DFT results

r²SCAN+rVV10 gives LuYO4 in Cm, no. 8 a ΔEf of -3.28 eV per atom.